Within PBE0-D3(BJ)//ωB97X-D3(BJ), an intermediate of the gas-phase protolysis MoOCl3 + N2H4 → MoO(NH2NH)Cl2 + HCl (doublet, whose only reacting bonds are the old H-N and the new Mo-N, off the path) (remark: not checked against measurements) is found to have an enthalpy at 298 K relative to the separated reactants of -45.6 kJ/mol.
Within PBE0-D3(BJ)//ωB97X-D3(BJ), the reactant complex of the gas-phase protolysis Hf(N(CH3)2)3Cp + HCOOH → Hf(N(CH3)2)3(HCOO) + CpH (spin multiplicity 1) (remark: not checked against measurements) is found to have an enthalpy at 298 K relative to the separated reactants of -56.4 kJ/mol.